compound, functional, ΔEf [eV/atom]
YGG garnet, PBE+D3, -2.62